CsK4CuO3 in P4/mmm, #123, spin polarisation off | r2SCAN | cell volume per atom: 22 Å³/atom
NaCuMnO4 in P21/m, #11 | r²SCAN+U | cell volume per atom: 11 Å³/atom
AcTh2Pt3Sn3 in P63/mcm, #193 | r2SCAN | cell volume per atom: 25 Å³/atom
arsenic(V) chloride in Pmmn, #59 | r²SCAN+D4 | cell volume per atom: 28 Å³/atom